Simulation summary

DFT (PBEsol) gives Cd3PbTe4 (Pm-3m) a lowest optical phonon frequency at Γ (imaginary shown as negative) of 23.26 cm-1.
SevenNet-0 (machine-learned potential) predicts that Y4Ru2NiGa (R-3m) has a lowest optical phonon frequency at Γ (imaginary shown as negative) of 41.36 cm-1.